First-principles data

hydroxylated α-Al$_2$O$_3$(0001) (15.3 bridging OH nm⁻²), reaction O-H* + Al2Me6 → O-Al2Me5* + CH4 (first ligand exchange), simulation box cross-sectional area: 1.37 nm2 by r²SCAN+rVV10 -> vacuum-referenced highest occupied level of the unreacted slab -5.57 eV, vacuum-aligned lowest empty level of the slab before the surface reaction -0.60 eV, slab HOMO energy vs. vacuum after reaction (any gas-phase product removed) -6.26 eV, energy of the slab's lowest unoccupied state relative to the vacuum level after reaction and removal of any gas-phase product -1.27 eV
hydroxylated monoclinic HfO2(-111), with 2.3 terminal OH, 2.3 bridging OH and 2.3 H2O per nm², reaction O-H* + Hf(NMe2)4 → O-Hf(NMe2)3* + HNMe2 (first ligand exchange), 1.31 nm² cell by r²SCAN+rVV10 -> slab HOMO energy vs. vacuum after reaction (any gas-phase product removed) -4.89 eV, energy of the slab's lowest unoccupied state relative to the vacuum level after reaction and removal of any gas-phase product -1.47 eV, difference in surface-normal dipole per cell, reacted surface without any gaseous product minus the step's starting surface (positive towards the vacuum) 0.23 e Å
Si$_{0.5}$Ge$_{0.5}$(100)-2×1 with one Cl saturating the dangling bond of each dimer atom, etch step (*Ge)2(*GeCl)SiCl + Cl2(g) → (*Ge)(*GeCl)SiCl2 + *GeCl (Cl2 breaking the Si-Ge back bond), site: Si, initial bonds: Cl 2.04 Å, Ge 2.38 Å, Ge 2.39 Å, Ge 2.46 Å, bond broken: 2.39 Å, cell area: 1.22 nm² by r²SCAN+rVV10 (remark: its k-points omit Γ, so the gap may be too wide; one random arrangement of the alloy) -> vacuum-aligned HOMO level of the starting slab -6.30 eV, LUMO level of the slab before the etch step (E$_{vac}$ = 0) -4.82 eV, slab HOMO energy vs. vacuum after reaction, with any gas-phase product removed -6.32 eV, lowest unoccupied energy level of the slab relative to vacuum after the reaction step and removal of any gaseous product -4.77 eV
amorphous Si$_2$N$_2$O with NH$_2$, OH and NH surface densities of 1.7, 3.4 and 3.4 nm⁻², respectively, etch step (*N)(*O)2Si(NH2) + HF(g) + H2O(g) → (*N)(*O)SiF(NH2) + *OH + H2O(g) (HF breaking the Si-O back bond, with H2O as the proton's relay), reacting Si: initial d(Si-O) = 1.63, 1.64 Å, d(Si-N) = 1.71, 1.72 Å, 1.63 Å bond broken, 1.18 nm² supercell by r²SCAN+rVV10 (remark: one patch of a glass that a learned potential made; one site of one small amorphous model; the surface is metastable, as it has a lower form) -> vacuum-aligned HOMO level of the starting slab -5.58 eV, LUMO level of the slab before the etch step (E$_{vac}$ = 0) -1.15 eV
(2×1) Si(100) with one hydrogen atom chemisorbed on each atom of the surface dimers, etch step (*Si)2(*SiH)Si• + ClF3(g) → (*Si)2(*SiH)SiF + ClF2(g) (the dangling bond taking F from ClF3), simulation box with 1.18 nm² in-plane area by r²SCAN+rVV10 (remark: its k-points omit Γ, so the gap may be too wide) -> vacuum-aligned HOMO level of the starting slab -5.11 eV, LUMO level of the slab before the etch step (E$_{vac}$ = 0) -3.98 eV
H-covered Ge(111) with one adatom bound to each topmost Ge, etch step (*Ge)3GeH + H(g) → (*Ge)2GeH2 + *Ge• (H• breaking the Ge-Ge back bond), simulation box with 1.25 nm² in-plane area by r²SCAN+rVV10 (remark: its k-points omit Γ, so the gap may be too wide) -> vacuum-aligned HOMO level of the starting slab -4.69 eV, LUMO level of the slab before the etch step (E$_{vac}$ = 0) -3.21 eV
amorphous Si3N4 with 4.3 NH2 and 4.3 NH per nm², etch step (*N)SiF3 + H2O(g) → *NH + SiF3(OH)(g) (H2O breaking the last Si-N back bond; once the site has reacted with 2 HF), at the Si that starts bonded to F at 1.57, F at 1.58, F at 1.59 and N at 1.68 Å, whose 1.68 Å bond breaks, 1.16 nm² cell by r²SCAN+rVV10 (remark: its edge-sharing tetrahedra may be unusually reactive; one patch of a glass that a learned potential made; one site of one small amorphous model; the reference surface relaxed to a lower form; the surface is metastable, as it has a lower form) -> slab HOMO energy vs. vacuum after reaction, with any gas-phase product removed -4.79 eV, lowest unoccupied energy level of the slab relative to vacuum after the reaction step and removal of any gaseous product -0.76 eV, shift in the out-of-plane dipole per cell relative to the pre-step surface (positive toward vacuum, after reaction and loss of any volatile product) 0.20 e Å
adsorbate-free GaN(10-10), etch step PF3(g) → F (on 1 Ga) + PF2 (on 1 Ga and 1 N), with the surface's Ga-N formed, and Ga-N parted (PF3 breaking its P-F bond), simulation box with 0.99 nm² in-plane area by r²SCAN+rVV10 -> vacuum-aligned HOMO level of the starting slab -5.88 eV, LUMO level of the slab before the etch step (E$_{vac}$ = 0) -3.96 eV, μ$_⊥$(products adsorbed) − μ$_⊥$(initial surface) per cell, positive toward the vacuum -0.27 e Å